Simulation summary

At the phonons alone in r2SCAN, at 300 K level, rock salt scandium phosphide shows a mean free path of electrons at 300 K in r2SCAN of 32.0 nm.
At the phonons alone in r2SCAN, at 300 K level, Sc$_2$RuSi$_2$ (C2/m) shows a mean free path of electrons at 300 K in r2SCAN of 3.5 nm.
According to phonons alone in r2SCAN, at 300 K, Ta2W5 (R-3m) has a mean free path of electrons at 300 K in r2SCAN of 24.7 nm.
According to phonons alone in r2SCAN, at 300 K, ScRh$_7$ (Fm$\bar{3}$m) has a mean free path of electrons at 300 K in r2SCAN of 7.5 nm.